When melt-quenched amorphous B15Fe31Ni54 is calculated with DFT (r2SCAN) (remark: a learned potential made the glass), the mass per unit volume is 8.127 g/cm^3, the CN_avg is 12.1, the mean bond length is 2.439 Å and the energy of formation is -0.0179 eV/atom.
We ran r²SCAN+rVV10 on glassy C28O9Si63 (mass density 2.216 g cm⁻³) (remark: a learned potential made the glass) and found that its Young's modulus E is 123 GPa, its mean bond length is 2.048 Å, its energy of formation is -0.0794 eV/atom and its pressure P is -6.0 GPa.
When glassy Si0.5B0.35P0.15O1.9 is calculated with r²SCAN with HSE06's shift (remark: a learned potential made the glass), the calculated Tauc band gap is 7.97 eV and the index of refraction at 633 nm is 1.485.
We ran r²SCAN+rVV10 on glassy Si0.88K0.12O1.82 (remark: a learned potential made the glass) and found that its mass per unit volume is 2.216 g/cm^3, its Young's modulus E is 56.1 GPa, its avg. CN of cations is 4.36, its mean bond length is 1.884 Å and its energy of formation is -2.94 eV/atom.
When glassy SiOxNy (N/(N+O) = 0.54) is calculated with r²SCAN with HSE06's shift (remark: a learned potential made the glass), the calculated Tauc band gap is 4.85 eV and the index of refraction at 633 nm is 1.818.
We ran r²SCAN with HSE06's shift on glassy S22Sb40Se38 (remark: a learned potential made the glass) and found that its index of refraction at 1550 nm is 3.070.
We ran r²SCAN with HSE06's shift on amorphous Si78B12Al10 oxynitride with 20% N (remark: a learned potential made the glass) and found that its calculated Tauc band gap is 6.24 eV and its index of refraction at 633 nm is 1.580.
When glassy Ge18S82 is calculated with a learned potential, the density (d) is 2.266 g/cm^3, the atomic number density ρ0 is 34.67 atoms/nm³ and the ⟨CN⟩ is 2.366.
When amorphous Si65Sr16Ge10Mg9 oxide is calculated with r²SCAN+rVV10 (remark: a learned potential made the glass), the mass per unit volume is 2.970 g/cm^3, the Young's modulus E is 67.3 GPa, the avg. CN of cations is 4.56, the mean bond length is 1.925 Å and the energy of formation is -2.91 eV/atom.
When amorphous As44Ge15S41 is calculated with r²SCAN+D3 (remark: a learned potential made the glass), the ΔEf is -0.0706 eV/atom.
We ran r²SCAN with HSE06's shift on glassy Zn0.51Si0.23W0.2Ga0.06O1.66 (remark: a learned potential made the glass) and found that its calculated Tauc band gap is 4.32 eV and its index of refraction at 633 nm is 1.780.
When glassy Ge25S48Te27 is calculated with r²SCAN with HSE06's shift (remark: a learned potential made the glass), the index of refraction at 1550 nm is 2.553.
We ran r²SCAN+rVV10 on amorphous Si41B34Li25 oxide (remark: a learned potential made the glass) and found that its mass per unit volume is 2.175 g/cm^3, its Young's modulus E is 54.2 GPa, its avg. CN of cations is 3.69, its mean bond length is 1.651 Å and its energy of formation is -2.72 eV/atom.
We ran r²SCAN with HSE06's shift on glassy Zr0.75La0.25OxNy (N/(N+O) = 0.2) (remark: a learned potential made the glass) and found that its calculated Tauc band gap is 3.48 eV and its index of refraction at 633 nm is 2.316.
We ran DFT (r2SCAN) on glassy Mg0.36Si0.3Al0.29Ti0.05O1.495 (remark: a learned potential made the glass) and found that its ΔEf is -3.001 eV/atom.
When glassy Ge12S5Sb19Se64 is calculated with r²SCAN with HSE06's shift (remark: a learned potential made the glass; this method failed a lab check: Tauc gap, between like materials), the calculated Tauc band gap is 1.51 eV.
We ran r²SCAN+rVV10 on amorphous In80W20 oxide (remark: a learned potential made the glass) and found that its mass per unit volume is 6.841 g/cm^3, its Young's modulus E is 85.9 GPa, its avg. CN of cations is 5.57, its mean bond length is 2.098 Å and its energy of formation is -1.92 eV/atom.
We ran r²SCAN with HSE06's shift on amorphous Si56Mg36Al8 oxide (remark: a learned potential made the glass) and found that its calculated Tauc band gap is 6.13 eV and its index of refraction at 633 nm is 1.555.
We ran r²SCAN+rVV10 on glassy C (mass density 3.674 g cm⁻³) (remark: a learned potential made the glass) and found that its Young's modulus E is 1150 GPa, its CN_avg is 3.96, its mean bond length is 1.504 Å, its energy of formation is 0.629 eV/atom and its pressure P is 44 GPa.
When glassy Ga11S71Si18 is calculated with r²SCAN+D3 (remark: a learned potential made the glass), the ΔEf is -0.486 eV/atom.
We ran hybrid DFT (HSE06) on glassy Al0.6Mg0.19Si0.15Ti0.06O1.51 (remark: a learned potential made the glass) and found that its calculated Eg (with band tails) is 4.56 eV.
When glassy Si0.72Al0.2Y0.08OxNy (N/(N+O) = 0.2) is calculated with DFT (r2SCAN) (remark: a learned potential made the glass), the ΔEf is -2.578 eV/atom.
We ran r²SCAN with HSE06's shift on glassy Ge42S38Te20 (remark: a learned potential made the glass) and found that its index of refraction at 1550 nm is 3.099.
We ran r²SCAN+rVV10 on glassy C0.65Si0.3N0.05 (mass density 2.981 g cm⁻³) (remark: a learned potential made the glass) and found that its Young's modulus E is 340 GPa, its CN_avg is 3.71, its mean bond length is 1.748 Å, its energy of formation is 0.348 eV/atom and its pressure P is 3.8 GPa.
We ran r²SCAN with HSE06's shift on amorphous La50Zr26Nb24 oxide (remark: a learned potential made the glass) and found that its calculated Tauc band gap is 4.77 eV and its index of refraction at 633 nm is 2.104.
When glassy Te0.5Se0.4As0.1 is calculated with r²SCAN+rVV10 (remark: a learned potential made the glass), the mass per unit volume is 5.173 g/cm^3, the Young's modulus E is 16.7 GPa, the CN_avg is 2.24, the mean bond length is 2.620 Å and the energy of formation is 0.0793 eV/atom.
When glassy La0.5Si0.37Ta0.13O1.815 is calculated with hybrid DFT (HSE06) (remark: a learned potential made the glass), the calculated Eg (with band tails) is 5.36 eV.
When glassy Ge5Se63Te32 is calculated with r²SCAN with HSE06's shift (remark: a learned potential made the glass), the index of refraction at 1550 nm is 3.436.
When glassy N0.55Si0.3B0.15 (mass density 2.854 g cm⁻³) is calculated with r²SCAN+rVV10 (remark: a learned potential made the glass), the Young's modulus E is 256 GPa, the mean bond length is 1.678 Å, the energy of formation is -1.05 eV/atom and the pressure P is -3.8 GPa.
When glassy As40Se12Te48 is calculated with r²SCAN with HSE06's shift (remark: a learned potential made the glass), the index of refraction at 1550 nm is 4.350.
We ran DFT (r2SCAN) on melt-quenched amorphous Co5Fe85P10 (remark: a learned potential made the glass) and found that its mass per unit volume is 7.422 g/cm^3, its CN_avg is 12.5, its mean bond length is 2.577 Å and its energy of formation is -0.00783 eV/atom.
When glassy Ge23S50Te27 is calculated with DFT (r2SCAN) (remark: a learned potential made the glass), the static relative permittivity is 11.2.